amorphous In-Ga-Zn oxide (In:Ga:Zn = 2:1:2), O atom (bonded to 1 In and 3 Zn at 1.91 to 2.15 Å), defect-free, quenched sample 3 / HSE06 on r2SCAN geometries (remark: such values missed their lab check; a learned potential made the glass; the sign means little, as η is near 1) / ¹⁷O quadrupole coupling constant (C_Q): 2.62 MHz
α-aluminum oxide, substitutional C impurity at the Al site neighboring a substitutional F impurity at the O site, in its lowest form at each charge / DFT-r2SCAN (remark: the supercell may bias an open shell's anisotropy; not checked against measurements) / gradient of formation energy against tensile biaxial strain, (001) plane, charge +1, p-type limit (EF at VBM): 223 meV/% / strain sensitivity of the defect formation energy under [100] uniaxial tensile stress, signed minimum over orientations (q = +1, Fermi level at VBM): 70 meV/% / maximum strain derivative of the defect formation energy over orientations, uniaxial tension along [100], charge state +1, Fermi level at the VBM: 92 meV/%
monoclinic hafnia [P21/c], substitutional F impurity at the O site neighboring H in an interstitial position, on the O site with 3 Hf neighbours at a mean 2.08 Å, net spin 1 μB at charge +1 and 0 μB at charge 0, in a metastable form at charge +1 / DFT-r2SCAN (remark: one charge is never the lowest (negative U); the host also self-traps holes; such energies were too low in their lab check) / vertical excitation energy from the VBM to the defect level, initial charge state +1: 3.64 eV
low-density a-InGaZnO4 model with ρ = 4.75 g·cm⁻³, O atom (bonded to 2 In and 2 Zn; 3.02 Å from the defect) at an O vacancy holding one H (charge +1; as H on metal; the missing O was bonded to 2 In, 1 Ga and 1 Zn; nearest metals Ga at 2.0 Å, In at 2.0 Å, In at 2.5 Å, Zn at 2.8 Å and Zn at 3.5 Å) / HSE06 on r2SCAN geometries (remark: such values missed their lab check; a learned potential made the glass) / ¹⁷O quadrupole coupling constant (C_Q): -2.31 MHz
unmodified tantalum (110), ordered monolayer of the phosphonic acid C6H7O3P (R-PO(OH)2 → RPO3H* + ½ H2, R = phenyl), 5.21 molecules per nm², 2 per cell / BEEF-vdW on rev-vdW-DF2 geometries (remark: not checked against measurements; a proton has passed between the heads, so the equation gives their average form) / SAM formation energy per molecule vs the unfunctionalized surface and gas-phase precursor (negative if exothermic): -2.28 eV
SiH2(NEt2)2 adsorbed on bare Ge(100), with buckled dimers (p(2×2)), coverage 0.39 per nm², intact / r2SCAN+rVV10 / net Bader charge of the adsorbate: 0.09 e / E_vac(after adsorption) − E_vac(before adsorption): -0.73 eV
wurtzite gallium(III) nitride, substitutional As impurity at the N site neighboring a substitutional P impurity at the N site, charge +2, atom: As with 4 Ga at 2.31 to 2.52 Å and 1 P at 2.46 Å, part of the defect / DFT-r2SCAN / ground-state partial charge on arsenic from Bader analysis: -0.63 e
rutile (titania), Ru in an interstitial position / DFT-r2SCAN (remark: the spin is unsure; a lower state may be missing) / Ru local moment for q = +6 (PAW sphere): 1.36 μ_B / Ru local moment for q = +5 (PAW sphere): 1.96 μ_B / Ru local moment for q = +4 (PAW sphere): 1.45 μ_B / Ru local moment for q = +3 (PAW sphere): 0.80 μ_B
amorphous In-Ga-Zn-O (In:Ga:Zn = 1:4:1), 48 Ga atoms, defect-free, quenched sample 2 / LAK on r2SCAN geometries (remark: such values missed their lab check; a learned potential made the glass) / site-averaged absolute value of C_Q for ⁷¹Ga (all Ga sites): 16.1 MHz / mean absolute ⁷¹Ga quadrupolar coupling constant C_Q over the 28 sites coordinated by 4 O atoms: 17.2 MHz / mean absolute ⁷¹Ga quadrupolar coupling constant C_Q over the 16 sites coordinated by 5 O atoms: 14.7 MHz / mean absolute ⁷¹Ga quadrupolar coupling constant C_Q over the 4 sites coordinated by 6 O atoms: 13.3 MHz
O vacancy with added H near the amorphous HfO2/amorphous InGaZnO4 interface, 1.0 Å into the amorphous InGaZnO4 from interface 1 / DFT-HSE06 (remark: one site in one model; one charge is only metastable; the glass itself may hold the carrier; this method missed its lab check) / (0/-1) charge transition level above the VBM of amorphous InGaZnO4: 3.00 eV
Ir(NH2)2⁻ formation through loss of neutral NH2 in DEA to gaseous Ir(NH2)3 / B2GP-PLYP-D3(BJ)//ωB97X-D3(BJ) (remark: not checked against measurements; spin-contaminated) / minimum energy thermochemically required for the reaction at 0 K: 2.36 eV
hexagonal lanthana [P-3m1], Cl in an interstitial position / r2SCAN with HSE06 band edges (remark: a lower state may be missing; r2SCAN misplaces the host's 4f levels; the host's gap may be too narrow; the carriers probably lie mostly on the host's atoms; the guest may have taken a host atom's site) / (2+/0) defect level above the top of the valence band: 1.64 eV / (2+/0) defect level below the bottom of the conduction band: 3.65 eV